Calculated properties

According to r²SCAN, a Cl_{O} center (site 3 of 8) in monoclinic Hf2O8TiV in No. 6 (1 of 16 replaced) (remark: doubtful: it includes the strain energy of another functional's geometry) has a ΔE_sub of 2.17 eV.

At the LDA level, Sn substituting for Cr in MnCr2O4 in I41md (1 in 8) shows a ΔE_sub of 2.62 eV.

According to GGA-PBEsol, a P_{Si} center in tetragonal Ge3Si in No. 115 (1 of 8 replaced) has a ΔE_sub of 0.54 eV.

At the PBEsol+D3(BJ) level, Ga substituting for Mg (site 2 of 3) in MgSnO2 in Pm (1 in 6) (remark: doubtful: it includes the strain energy of another functional's geometry) shows a ΔE_sub of 3.12 eV.

At the PET-OMat-S (machine-learned potential) level, Ba substituting for Sr in SrPd5 in P6/mmm (1 in 6) shows a ΔE_sub of 0.23 eV.

According to r²SCAN, a Mg_{Zn} center in rhombohedral GaInO4Zn in No. 160 (1 of 7 replaced) has a ΔE_sub of -2.63 eV.

At the PET-OMat-S (machine-learned potential) level, S substituting for Se in rock-salt PbSe in Fm-3m (1 in 16) shows a ΔE_sub of 0.08 eV.

According to r²SCAN, a Mo_{Ti} center in monoclinic Hf2N5Ti2Zr in No. 12 (1 of 6 replaced) has a ΔE_sub of 2.83 eV.

At the GGA-PBEsol level, an Al_{In} center in cubic AuGaIn in No. 216 (1 of 8 replaced) shows a ΔE_sub of -0.31 eV.

At the r2SCAN+D3(BJ)-ATM level, a Cd_{Al} center (site 4 of 4) in trigonal Al4SSe3 in No. 156 (1 of 16 replaced) (remark: doubtful: it includes the strain energy of another functional's geometry) shows a ΔE_sub of 1.53 eV.

According to PBE+D3(BJ), Ag substituting for Mg in CaMgF4 in Cmmm (1 in 4) (remark: doubtful: it includes the strain energy of another functional's geometry) has a ΔE_sub of 7.21 eV.

According to r²SCAN, a Ga_{Si} center in tetragonal Rh2Si2Th in No. 139 (1 of 10 replaced) has a ΔE_sub of 0.58 eV.

According to GGA-PBEsol, Cu substituting for Zn in Cd2ZnTe3 in I-4m2 (1 in 5) (remark: doubtful) has a ΔE_sub of 1.11 eV.

At the GGA-PBEsol level, a Ga_{Cd} center (site 2 of 4) in trigonal Cd4Mg2Se3Te3 in No. 156 (1 of 12 replaced) shows a ΔE_sub of 0.85 eV.

At the GGA-PBEsol level, Ag substituting for Mg (site 2 of 3) in Mg7Li in P-6m2 (1 in 21) shows a ΔE_sub of -0.34 eV.

According to GGA-PBEsol, a Sn_{Ga} center in rhombohedral Al4GaN5 in No. 160 (1 of 4 replaced) has a ΔE_sub of 3.33 eV.

At the revPBE+D3 level, a Ge_{Ga} center (next to 1 In and 3 Te) in trigonal GaInSeTe in No. 156 (1 of 8 replaced) (remark: doubtful: it includes the strain energy of another functional's geometry) shows a ΔE_sub of 1.12 eV.

At the r²SCAN level, a Zr_{Y} center (6-fold site) in hexagonal As2S3Y4 in No. 187 (1 of 12 replaced) shows a ΔE_sub of 1.61 eV.

According to GGA-PBEsol, a W_{Sb} center in permingeatite (Cu3SbSe4) (1 of 4 replaced) has a ΔE_sub of 0.67 eV.

According to GGA-PBEsol, a Mn_{Mo} center in hexagonal HfMoN2 in No. 187 (1 of 9 replaced) has a ΔE_sub of -0.17 eV.

According to GGA-PBEsol, a Pb_{Ga} center in a sheet of AlCl6Ga (1 of 4 replaced) has a ΔE_sub of 1.71 eV.

According to r²SCAN, a Sb_{Ge} center in tetragonal Ge2N4Si in No. 122 (1 of 8 replaced) has a ΔE_sub of 3.63 eV.

According to r²SCAN, a S_{C} center (site 1 of 2) in epsilon-CW2 (1 of 9 replaced) has a ΔE_sub of 2.24 eV.

At the r²SCAN level, a Sb_{Co} center in monoclinic CoNa2O4Sn in No. 12 (1 of 4 replaced) (remark: doubtful: it includes the strain energy of another functional's geometry) shows a ΔE_sub of 2.83 eV.